compound & system & functional & remark & force pulling the Cl back (at 104.74 fs) [eV/Å] \\
\hline
HCl-modified (0.7 nm⁻²) reconstructed a-SiO$_2$ surface with free OH & recoil ejection of Cl from the surface, single recoil event of 6.906 eV, Cl knocked outward at 0° to the surface normal, starting 0.33 Å below the highest atom, 1 Cl-Si bond to the substrate, 1.45 nm² supercell at 0 K & r2SCAN molecular dynamics & a learned potential made the glass & 0.22 \\